DFT results

We ran r2SCAN meta-GGA on P_Si substitutional defect at the Si(110)/C49-TiSi2(021) interface (0.6×10¹⁴ per cm²) (remark: an idealized interface; this method failed its lab check) and found that its electron Schottky barrier height shift, doped minus undoped is 0.01 eV.
When Te_Si substitutional defect at the Si(110)/C49-TiSi2(021) interface (1.19×10¹⁴ per cm²) is calculated with HSE06 hybrid DFT (remark: an idealized interface; the same calculation in r2SCAN failed its lab check), the electron Schottky barrier height shift, doped minus undoped is -0.29 eV.
We ran HSE06 hybrid DFT on Be_Ga at the interface of Al(001) with As-terminated GaAs(001) (1.56×10¹⁴ per cm²) (remark: an idealized interface; the same calculation in r2SCAN failed its lab check on Si and Ge) and found that its electron Schottky barrier height shift, doped minus undoped is 0.53 eV.
When P in place of Si at the interface of TiN(001) on Si(001) (1.35×10¹⁴ per cm²) is calculated with r2SCAN meta-GGA (remark: an idealized interface; this method failed its lab check), the electron Schottky barrier height shift, doped minus undoped is -0.27 eV.
We ran r2SCAN meta-GGA on palladium contact on GaAs, Pd(001)/GaAs(001), with germanium on the gallium site at the interface (0.78×10¹⁴ per cm²) (remark: an idealized interface; this method failed its lab check on Si and Ge) and found that its electron Schottky barrier height shift, doped minus undoped is -0.02 eV.
When platinum contact on beta-phase Ga2O3, Pt(110)/β-Ga2O3(100), with zirconium on the gallium site at the interface (1.89×10¹⁴ per cm²) is calculated with r2SCAN meta-GGA (remark: a lone dopant may differ; an idealized interface; this method failed its lab check on Si and Ge), the electron Schottky barrier height shift, doped minus undoped is -0.07 eV.
We ran HSE06 hybrid DFT on NiSi(100)/Si(111) interface with N substituted for Si (1.3×10¹⁴ per cm²) (remark: another sort of site lies lower; a coarse k-mesh; an idealized interface; the same calculation in r2SCAN failed its lab check) and found that its electron Schottky barrier height shift, doped minus undoped is -0.04 eV.
When Sn substituting for Si at the C54-TiSi2(311)/Si(111) interface (1.3×10¹⁴ per cm²) is calculated with HSE06 hybrid DFT (remark: an idealized interface; the same calculation in r2SCAN failed its lab check), the electron Schottky barrier height shift, doped minus undoped is -0.04 eV.